rev-vdW-DF2 run on 4H-SiC(0001), with one OH on each top Si atom, ordered monolayer of the silanetriol C11H24O3Si (O-H* + R-Si(OH)3 → O-Si(OH)2R* + H2O, R = undec-10-enyl), coverage 3.49 molecules nm⁻², 2 per surface cell (remark: this kind of calculation missed its lab check; on the hexagonally stacked one of this polytype's two terraces; such tilts were far too large; the silanes aren't cross-linked) finished: mean tilt angle θ of the tails relative to the surface normal = 48 deg